A free-standing 2D crystal of ZrNBr (+1% biaxial strain in its plane) was studied in DFT (PBEsol), where its electron affinity equals 4.7 eV.
Within DFT (PBEsol), a free-standing 2D crystal of WS2 is found to have an electron affinity of 3.6 eV.
Within hybrid DFT (HSE06), a free-standing 2D crystal of Sb2Te3 is found to have an electron affinity of 4.3 eV.
Within DFT (PBEsol), a sheet of ZrSSe (on the lattice of PtSSe) is found to have an electron affinity of 5.3 eV.
A free-standing 2D crystal of CdHgCl4 was studied in DFT (LDA), where its electron affinity equals 5.0 eV.
Within DFT (LDA), a sheet of Sb2SeTe2 (+0.75% biaxial strain in its plane) (remark: doubtful) is found to have an electron affinity of 4.9 eV.
Within PBEsol+D3+SOC, a free-standing 2D crystal of InSbTe3 (-0.75% biaxial strain in its plane) (remark: doubtful) is found to have an electron affinity of 4.5 eV.
Within DFT (PBEsol), a sheet of PtZrS4 (on the lattice of HfZrS4) is found to have an electron affinity of 5.0 eV.
A free-standing 2D crystal of CaH4CdO4 was studied in rVV10, where its electron affinity equals 2.0 eV.
A free-standing 2D crystal of MoW3S8 was studied in HSEsol, where its electron affinity equals 3.8 eV.
A free-standing 2D crystal of ZrTi2SnS8 (+4% biaxial strain in its plane) was studied in MS2, where its electron affinity equals 5.8 eV.
Within DFT (PBE), a free-standing 2D crystal of GaTe is found to have an electron affinity of 3.9 eV.